compound & space group & case & method & result \\
\hline
Hf2TiMoN2 & Amm2 & B substituting for N (next to 4 Hf, 1 Mo and 1 Ti), 1 in 8 & DFT (PBEsol) & electronic density of states near the Fermi level (within about 0.4 eV) 0.545 states/eV per atom \\
Ni8Cu & I4/mmm, #139 & - & r2SCAN meta-GGA & electronic density of states near the Fermi level (within about 0.4 eV) 1.169 states/eV per atom; spin polarisation in the vicinity of the Fermi level -74.87 %; maximum local spin moment 0.776 μ_B \\